Simulation summary

crystal  symmetry  case  theory  remark  magnetic moment per atom [μB per atom]
(1 0 0) Fe2Co3Ni2 surface  #12  11.5 Å thick film  r²SCAN  -  1.83
CrInSe3  #36  -  vdW-DF-cx  -  0.60
(11-20) NiRhF6 surface  #149  9.5 Å thick film  HSE  -  0.38
Fe6Co5Ni  -  (10-10)-oriented film, approx. thickness: 10 Å, orientation: {211} (parent cubic basis), substitution: Pt for outermost Fe  GGA-PBEsol  -  1.89
Mn2FeCo7  P1  -  BEEF-vdW  -  1.99
BaMnAs2O8  C2/m  (110) surface, 8.9 Å film  GGA-PBEsol  not the ground state  0.25
Ti4TaFe5  P4/mmm  (110) surface, 6.2 Å film  r²SCAN  doubtful  0.37
(11-20) IrCo4Ag3 surface  #156  5.3 Å thick film  BLYP  -  0.93
(1 1 0) Rb2Co2NiS4 surface  #69  9.8 Å thick film  r²SCAN  -  0.33
MnFeAl  P4/nmm  (101) surface, 10.7 Å film  MVS  -  1.87
(1 1 0) CoNi2B surface  #63  12.9 Å thick film  HSE  -  0.60
Ti2CrIr  Fm-3m  -  LDA  -  0.15
BaSrLa2CoTe2O12  R3  -  PBEsol+SOC  -  0.16
(0 0 1) Pd3Ni2 surface  #15  8.6 Å thick film  GGA-PBEsol  -  0.53
Ta2MnRu3  #123  -  GGA-PBEsol  -  0.73
CuSO4  P-42c  (101) surface, 7.9 Å film  GGA-PBEsol  doubtful  0.17